We ran PBE+D3(BJ) on ordered NbMoS2.5Se1.5 (space group P3m1, trigonal) (+2.4% isotropic strain within the (0001) plane) and found that its calculated E_gap is 0.0 eV.